DFT results

We ran RPBE//rev-vdW-DF2 on the splitting of Al(CH3)2Cl* into Al(CH3)Cl* and CH3* on the aluminum-terminated (100) face of RuAl already carrying 13.0 adsorbed fluorine atoms per square nanometer (lateral cell area: 1.07 nm²) (remark: the surface itself rearranges; the layer rearranges into a higher form than its reference, and a lower one may exist; an adsorbed state may be short-lived; the barrier may be too high, as the path starts above the reactants' lowest state) and found that its energy barrier for the surface reaction from the adsorbed initial state is 0.82 eV.
When CH3OH* → CH2OH* + H* on Ir(211) precovered with 1.8 CH2CHCH2/nm² (lateral cell area: 1.09 nm²) is calculated with RPBE//rev-vdW-DF2, the energy barrier for the surface reaction from the adsorbed initial state is 0.60 eV, the reverse activation energy relative to the separately adsorbed products is 1.19 eV and the change in transition-state energy from the clean surface, with both energies relative to the gas is 0.33 eV.
When the SiHCl3* → SiCl3* + H* step on Si-terminated NbSi2(10-12) at a CH3 precoverage of 7.8 nm⁻² (lateral cell area: 1.53 nm²) is calculated with optB88-vdW//rev-vdW-DF2 (remark: the same calculation in rev-vdW-DF2 missed its lab check on clean surfaces' barriers; the surface itself rearranges; the layer rearranges into a higher form than its reference, and a lower one may exist; may include a further rebuilding of the surface; the saddle is mainly another motion than the bond's breaking), the energy barrier for the surface reaction from the adsorbed initial state is 1.25 eV and the Ea,app (from the gas-phase reactant) is 0.74 eV.
When the reaction Al(CH3CH(CH2)CH3)(acac)* → Al(CH3CH(CH2)CH3)* + acac* on Al/Cu-terminated η2-CuAl(001) (axes b < c < a) (acac: acetylacetonate) is calculated with RPBE//rev-vdW-DF2, the energy barrier for the surface reaction from the adsorbed initial state is 1.30 eV.
We ran RPBE//rev-vdW-DF2 on the reaction HN(CH3)2* → N(CH3)2* + H* on Al-terminated γ-TiAl(110) precovered with 8.8 C per nm² (1.37 nm² cell) (remark: the surface itself rearranges; the layer rearranges into a lower form than its reference; the layer has a lower arrangement that the search missed; counts from the reactant's rearranged layer; may include a further rebuilding of the surface; the layer is metastable) and found that its energy barrier for the surface reaction from the adsorbed initial state is 0.50 eV.
We ran r2SCAN+rVV10//rev-vdW-DF2 on the reaction OH* → H* + O* on Si-terminated Mo3Si(110) precovered with 17.7 Si per nm² (lateral cell area: 1.35 nm²) (remark: the same calculation in rev-vdW-DF2 missed its lab check on clean surfaces' barriers; the search may have missed a lower arrangement of the layer; the barrier may be too low, as DFT didn't follow the whole path) and found that its energy barrier for the surface reaction from the adsorbed initial state is 0.97 eV and its change in transition-state energy from the clean surface, with both energies relative to the gas is -0.60 eV.
When the reaction O2* → 2 O* on Rh(211) precovered with 2.8 CH2CHCH2 per nm² (1.07 nm² cell) is calculated with RPBE//rev-vdW-DF2, the energy barrier for the surface reaction from the adsorbed initial state is 0.27 eV and the change in transition-state energy from the clean surface, with both energies relative to the gas is 0.66 eV.
When CH3OH* → CH3O* + H* on Ru(0001) precovered with 2.9 CH2CHCH2/nm² (lateral cell area: 1.02 nm²) is calculated with optB88-vdW//rev-vdW-DF2 (remark: the same calculation in rev-vdW-DF2 missed its lab check on clean surfaces' barriers), the energy barrier for the surface reaction from the adsorbed initial state is 0.61 eV and the reverse activation energy relative to the separately adsorbed products is 1.23 eV.